First-principles data

MACE-MPA-0 (machine-learned potential) predicts that a neutral Mg vacancy (site 2 of 5) in Mg12AuIn3 (P4/mmm) (32-atom cell, from the pure elements) has a formation energy of 0.67 eV.

PBEsol gives ordered NaSe0.25S0.75 (P3m1) a shear modulus (Hill average) of 14.72 GPa, a Young's modulus (Hill average) of 37.33 GPa, a highest zone-centre vibration of the computed cell of 433.2 cm⁻¹, an energy of mixing from NaSe and NaS in the P63/mmc structure of 6.770 meV/atom, a Poisson's ratio (Hill average) of 0.268 and a longitudinal speed of sound in a polycrystal of 4.323 km/s.

r2SCAN gives the (101) surface plane of RuNi2Al3 (P4/mmm) (11.2 Å thin film) a work function of 4.47 eV.

PET-OMat-S (machine-learned potential) gives Cs2RbCrF6 (Fm-3m) a shear modulus (Hill average) of 14.00 GPa, a Young's modulus (Hill average) of 36.55 GPa, an elastic constant C11 of 64.23 GPa, an elastic constant C12 of 14.90 GPa, an elastic constant C44 of 9.40 GPa and a highest zone-centre vibration of the computed cell of 499.7 cm⁻¹.

r2SCAN+SOC gives a neutral Sr vacancy in SrAg6As2 (P4/mmm) (36-atom cell, from the pure elements) (remark: doubtful: it includes the strain energy of another functional's geometry) a formation energy of 3.91 eV.

PBEsol gives the (11-20) surface plane of CrNbCN (R3m) (6.1 Å thin film) a density of states within about 0.2 eV of the Fermi level of 0.558 states/eV per atom, a spin polarisation near the Fermi level of 8.53 % and a largest spin moment on one atom of 0.773 μB.

r2SCAN predicts that the (111) surface plane of L12 titanium trialuminide (Pm-3m) (6.8 Å thin film) has a mean distance to the nearest neighbour of 2.739 Å, a distance between the film's outermost nuclei of 4.910 Å and a shortest distance between two atoms of 2.660 Å.

r2SCAN predicts that As substituting for Te (site 2 of 3) in Ba4SrTe5 (R-3m) (1 in 20) has a computed widest gap near the Fermi level of 1.570 eV and a computed gap between filled and empty levels of 0.000 eV.

r2SCAN+SOC gives hafnium on the gold site (HfAu) in TiAu4 (I4/m) (dopant: Hf, 6.25%) a density of states within about 0.4 eV of the Fermi level of 0.653 states/eV per atom.

PET-OMAD-S (machine-learned potential) predicts that ordered Sc0.5In0.5N (Pmc2_1) (remark: without LO-TO splitting) has a highest zone-center phonon frequency of 597 cm⁻¹.

r2SCAN predicts that calcium on the mercury site (CaHg) in stannite-type Cu2HgGeS4 (1 of 4 replaced) has a lattice constant a of 5.583 Å, a lattice constant c of 10.33 Å, a mean distance from the doped site to its 4 nearest neighbours of 2.666 Å and a change in volume per atom of 1.048 %.

PBEsol gives scandium on the zirconium site (ScZr) in ordered Zr0.5Ti0.5NiGe (R3m) (1 of 4 replaced) a computed widest gap near the Fermi level of 0.650 eV and a computed gap between filled and empty levels of 0.000 eV.

PBEsol gives MnFe2CoNi2 (P4mm) a density of states within about 0.2 eV of the Fermi level of 0.970 states/eV per atom, a spin polarisation near the Fermi level of 9.78 %, a shear modulus (Hill average) of 125.3 GPa, a Young's modulus (Hill average) of 318.6 GPa, an elastic constant C11 of 451.6 GPa and an elastic constant C12 of 52.31 GPa.

MACE-MPA-0 (machine-learned potential) gives HfZrN2 (P-6m2) a formation energy of -1.75 eV per atom.

r2SCAN+rVV10 gives the (010) surface plane of Ti2VSi2Ge (Cmmm) (4.3 Å thin film) a density of states within about 0.2 eV of the Fermi level of 0.611 states/eV per atom.

r2SCAN gives indium on the aluminum site (InAl) in CuAlI4 (I-4) (1 of 5 replaced) a computed widest gap near the Fermi level of 2.121 eV and a computed gap between filled and empty levels of 2.121 eV.